Computed values

compound; method; Zn–Se distance to the 4 nearest Se neighbors [Å]; k_stretch(Zn–Se) for the 4 nearest Se atoms [eV/Å²]
ZnSe (zinc selenide); HSE; 2.47; 3.8